| Compound | System | Functional | Result |
|---|---|---|---|
| association complex formed by WHBr4 and AlH3 in the gas phase before they exchange ligands to yield WH2Br3 and AlH2Br | multiplicity = 2 | ωB97X-D3(BJ) | Al-Br distance (bond that the reaction forms) 3.49 Å; Al-Br Mayer bond order (bond that the reaction forms) 0.00 |
| protolytic ligand exchange Al(CH3CH(CH3)O)(CH3)2 + HBr → Al(CH3)2Br + CH3CH(CH3)OH in the gas phase | - | ωB97X-D3(BJ) | Al-Br distance (new bond in the first product) 2.27 Å; Al-Br Mayer bond order (new bond in the first product) 1.12; Hirshfeld charge on the Al in the first product 0.55 e; H-O distance (new bond in the second product) 0.96 Å; H-O Mayer bond order (new bond in the second product) 0.98 |